Simulation summary

formula, case, method, remark, result
amorphous ternary oxide containing gallium and zinc in a mole ratio of 2 to 1, "Zn atom (bonded to 4 O; to 3 O without the defect; 3.92 Å from the defect) at interstitial H (charge +1; as a hydroxyl; nearest metals Ga at 2.4 Å, Zn at 2.5 Å, Ga at 2.6 Å, Ga at 3.0 Å and Ga at 3.1 Å)", r2SCAN meta-GGA, such values missed their lab check; a learned potential made the glass, quadrupole coupling C_Q of ⁶⁷Zn 14.7 MHz; field-gradient asymmetry η 0.53
amorphous oxide with a metal composition of In:Ga:Zn = 1:3:6, "Zn atom (bonded to 5 O; to 4 O without the defect; 3.43 Å from the defect) at an O vacancy with one H 4.0 Å away (charge -1; as H on metal; the missing O was bonded to 2 Ga and 2 Zn; the metals nearest to the vacant site are Ga at 1.3 Å, Zn at 1.8 Å, Zn at 2.0 Å, Zn at 3.1 Å and Ga at 3.6 Å)", LAK on r2SCAN geometries, "such values missed their lab check; a learned potential made the glass; metals trap two of the electrons, and in HSE06 such forms are almost never as stable as charge +1; includes a lasting rearrangement of the glass", quadrupole coupling C_Q of ⁶⁷Zn 18.0 MHz